Simulation summary

the aqueous cleavage of the Ge-Ge bond of GeH2-Ge on an edge of a ten-atom cage cut from germanium and capped with H, as on a (100) face (a cluster model of germanium) by OH⁻ (reactants plus 3 explicit H2O, etchant conc. 1 M, direct non-adduct route) was studied in ωB97M-V/C-PCM//B3LYP-D4 (remark: this method missed its lab check; ωB97M-V's barriers for Ge and SiGe are far above those from measured etch rates), where its Δ‡G at 25 °C (greatest increase from the reactants or any preceding local minimum) equals 105.2 kJ/mol and its log10(k_Eyring/s⁻¹) per bond at 25 °C with 1 mol/L etchant equals -5.6. the aqueous In–N oxidation reaction between Br2 and the InCl2(H2O)–NH2 molecular cluster model of InN (stepwise oxidation mechanism, 3 additional explicit waters, etchant concentration 1 mol/L) was studied in LC-ωPBE-D3(BJ)/SMD//B3LYP-D4 (remark: this method missed its lab check; rough, as its top isn't a saddle; the metal has fewer neighbors than in many solids, so may react far more easily than its film; the metal may hold too few waters; ωB97M-V's barriers on metals are below measured ones), where its Δ‡G at 25 °C (greatest increase from the reactants or any preceding local minimum) equals 72.5 kJ/mol and its log10(k_Eyring/s⁻¹) per bond at 25 °C with 1 mol/L etchant equals 0.1. the hydrolysis of the Si–C bond in Si(OH)3-CH2SiH3 (a cluster model of SiC or SiCO) by water in aqueous solution (extra explicit H2O: 6, medium: pure water, mechanism: associative) was studied in ωB97M-V/SMD//B3LYP-D4 (remark: this method missed its lab check), where its Δ‡G at 25 °C (greatest increase from the reactants or any preceding local minimum) equals 176.7 kJ/mol and its log10 of the Eyring rate constant per bond (s⁻¹) in pure water at 25 °C equals -18.2. Within ωB97M-V/SMD//B3LYP-D4, the aqueous cleavage of the Si-N bond of Si(OPO(OH)2)(OH)2-NHSiH3 (a cluster model of nitride in phosphoric acid) by F⁻ with NH4⁺ (3 further explicit waters, etchant at 1 mol/L, its parts already together, associative path) (remark: this method missed its lab check; a deeper minimum may come first, from which it would be higher; ωB97M-V's Si-N barriers are far below those from measured etch rates) is found to have a Δ‡G at 25 °C (greatest increase from the reactants or any preceding local minimum) of 37.1 kJ/mol and a log₁₀(k_TST/s⁻¹) per bond (25 °C, [preassociated etchant] = 1 M) of 6.3. HF- and H3O⁺-induced rupture of the Si-O linkage in the Si(C6H5)(OH)2-OSiH3 cluster (a model of a low-k film or a silane monolayer) in aqueous solution (3 extra explicit H2O, [preassociated etchant] = 1 M, associative alternative to the lowest-energy path found) was studied in r2SCAN-D4/SMD//B3LYP-D4 (remark: this method missed its lab check), where its Δ‡G at 25 °C (greatest increase from the reactants or any preceding local minimum) equals 60.0 kJ/mol. Within PBE0-D3(BJ)/SMD//B3LYP-D4, the aqueous reaction in which H2O2 combined with HCl oxidizes the silicon–silicon bond of SiH(SiH3)(OH)-SiH3 (a molecular model of silicon) (1 mol dm⁻³ preassociated etchant, 3 further water molecules treated explicitly, oxidation in more than one elementary step) (remark: this method missed its lab check) is found to have a Δ‡G at 25 °C (greatest increase from the reactants or any preceding local minimum) of 97.3 kJ/mol and a log₁₀(k_TST/s⁻¹) per bond (25 °C, [preassociated etchant] = 1 M) of -4.2. Within r2SCAN-D4/SMD//B3LYP-D4, acid-promoted Si-C bond cleavage of Si(OH)3-CH2F by H3O⁺ in aqueous solution, a cluster model for as-deposited and plasma-treated low-k dielectrics (3 additional explicit waters, etchant concentration 1 mol/L, associative mechanism, alternative to the lowest-energy path located) (remark: this method missed its lab check; probably too high, as the hydronium must stay beside the bond) is found to have a Δ‡G at 25 °C (greatest increase from the reactants or any preceding local minimum) of 175.2 kJ/mol. Within ωB97M-V/C-PCM//B3LYP-D4, the aqueous-phase HF attack that cleaves the Ti–O bond of the Ti-silicate model cluster Ti(OSiH3)2(OH)-OSiH3 (with 3 extra explicit water molecules and 1 M etchant, route where the new group first attaches to the metal) (remark: this method missed its lab check; the metal has fewer neighbors than in many solids, so may react far more easily than its film; the metal may hold too few waters; ωB97M-V's barriers on metals are below measured ones; forms with a further bridge, which can be much lower, were left out) is found to have a Δ‡G at 25 °C (greatest increase from the reactants or any preceding local minimum) of 53.2 kJ/mol and a log10(k_Eyring/s⁻¹) per bond at 25 °C with 1 mol/L etchant of 3.5. wet-chemical oxidation of the Si-Si bond in the silicon model cluster SiF3-SiF3 by aqueous HO2⁻ (stepwise oxidation mechanism, 3 additional explicit waters, etchant concentration 1 mol/L) was studied in r2SCAN-D4/SMD//B3LYP-D4 (remark: this method missed its lab check), where its Δ‡G at 25 °C (greatest increase from the reactants or any preceding local minimum) equals 20.1 kJ/mol and its log10(k_Eyring/s⁻¹) per bond at 25 °C with 1 mol/L etchant equals 9.3. Within ωB97M-V/C-PCM//B3LYP-D4, the aqueous reaction in which the HO2⁻ anion oxidizes the germanium–silicon bond of the SiGe model cluster Ge(OH)2F-SiH3 (with 3 more explicit water molecules and 1 mol dm⁻³ etchant, oxidation in more than one step, not the most favourable route found) (remark: this method missed its lab check; rough, as a constrained structure stands in for a saddle; ωB97M-V's barriers for Ge and SiGe are far above those from measured etch rates) is found to have a Δ‡G at 25 °C (greatest increase from the reactants or any preceding local minimum) of 88.8 kJ/mol. HF2⁻-mediated Si–O bond scission in the SiO2 model cluster Si(OSiH3)F2-OSiH3 in water (plus 4 explicit H2O, etchant conc. 1 M, proceeding associatively) was studied in LC-ωPBE-D3(BJ)/SMD//B3LYP-D4 (remark: this method missed its lab check; rough, as its top isn't a saddle), where its Δ‡G at 25 °C (greatest increase from the reactants or any preceding local minimum) equals 31.9 kJ/mol and its log10(k_Eyring/s⁻¹) per bond at 25 °C with 1 mol/L etchant equals 7.2. the aqueous cleavage of the Ge-Ge bond of GeH2(OH)-GeH3 (a cluster model of germanium) by water (helped by NH3) (3 further explicit waters, etchant at 1 mol/L, an alternative to the lowest path found, direct path with no adduct) was studied in ωB97M-V/SMD//B3LYP-D4 (remark: this method missed its lab check; ωB97M-V's barriers for Ge and SiGe are far above those from measured etch rates), where its Δ‡G at 25 °C (greatest increase from the reactants or any preceding local minimum) equals 116.9 kJ/mol. the aqueous hydrolysis of the Si-O bond of the silicon cluster model SiH(SiH3)2-OH (extra explicit H2O: 3, medium: pure water, mechanism: associative) was studied in ωB97M-V/SMD//B3LYP-D4 (remark: this method missed its lab check), where its Δ‡G at 25 °C (greatest increase from the reactants or any preceding local minimum) equals 95.8 kJ/mol and its log10 of the Eyring rate constant per bond (s⁻¹) in pure water at 25 °C equals -4.0. the aqueous cleavage of the Y-O bond of Y(OH)2(H2O)-OSi(OH)3 (a cluster model of a silicate of Y) by HF (3 further explicit waters, etchant at 1 mol/L, a path on which the metal first binds the new group) was studied in r2SCAN-D4/SMD//B3LYP-D4 (remark: this method missed its lab check; the metal has fewer neighbors than in many solids, so may react far more easily than its film; the metal may hold too few waters; ωB97M-V's barriers on metals are below measured ones; forms with a further bridge, which can be much lower, were left out), where its Δ‡G at 25 °C (greatest increase from the reactants or any preceding local minimum) equals 29.2 kJ/mol and its log10(k_Eyring/s⁻¹) per bond at 25 °C with 1 mol/L etchant equals 7.7. Within ωB97M-V/C-PCM//B3LYP-D4, hydrolytic cleavage of the germanium–silicon bond of the SiGe model compound Ge(SiH3)(OH)F-SiH3 by H2O in an aqueous medium (direct mechanism in pure water, no adduct, 3 extra explicit H2O, alternative to the lowest-energy path found) (remark: this method missed its lab check; ωB97M-V's barriers for Ge and SiGe are far above those from measured etch rates) is found to have a Δ‡G at 25 °C (greatest increase from the reactants or any preceding local minimum) of 168.8 kJ/mol. Within PBE0-D3(BJ)/SMD//B3LYP-D4, the aqueous cleavage of the Si-O bond of Si(CH=CH2)(CH3)2-OSiH3 (a cluster model of a silylated oxide or low-k film) by water (+3 explicit H2O, pure H2O, associative, not the lowest path found) (remark: this method missed its lab check) is found to have a Δ‡G at 25 °C (greatest increase from the reactants or any preceding local minimum) of 137.5 kJ/mol. Within LC-ωPBE-D3(BJ)/SMD//B3LYP-D4, the Si(CH3)2-O Si-O bond of the ring Si(CH3)2O(SiH2O)3 (a low-k organosilicate cluster model) cleaved by HF2⁻ in water (plus 3 explicit H2O, etchant conc. 1 M, proceeding associatively) (remark: this method missed its lab check) is found to have a Δ‡G at 25 °C (greatest increase from the reactants or any preceding local minimum) of 79.2 kJ/mol and a log10(k_Eyring/s⁻¹) per bond at 25 °C with 1 mol/L etchant of -1.1.